r2SCAN+rVV10 run on ordered W0.25Mo0.75Te2 [Pmm2] (remark: doubtful: it includes the strain energy of another functional's geometry) finished: formation energy per atom = -0.25 eV atom⁻¹
PBE run on Sc2Ge2Se5 [P-3m1] (remark: doubtful: it includes the strain energy of another functional's geometry) finished: formation energy per atom = -0.99 eV atom⁻¹
PET-MAD-S 1.6 (machine-learned potential) run on ScGa2Al3N6 [Cm] finished: formation energy per atom = -1.34 eV atom⁻¹
PET-OMat-S (machine-learned potential) run on ReB2 [Pmmn] finished: formation energy per atom = -0.35 eV atom⁻¹
LDA run on In5Al3N4P4 [P3m1] (remark: doubtful: it includes the strain energy of another functional's geometry) finished: formation energy per atom = -0.27 eV atom⁻¹
PBE+D3 run on ordered Sn0.5Ge0.5Se2 [P-3m1] finished: formation energy per atom = -0.22 eV atom⁻¹
PBE run on Cr6B2Sn5 [Amm2] finished: formation energy per atom = 0.22 eV atom⁻¹
r²SCAN run on MgCdS2 [P4/mmm] (remark: doubtful: it includes the strain energy of another functional's geometry) finished: formation energy per atom = -1.17 eV atom⁻¹